Computed values

formula	system	theory	computed band gap [eV]
ordered W₀.₅Mo₀.₅O₃	two-dimensional (2D) nanosheet, uniaxially strained by -2.4% along a shortest lattice vector	HSE06@PBE	3.10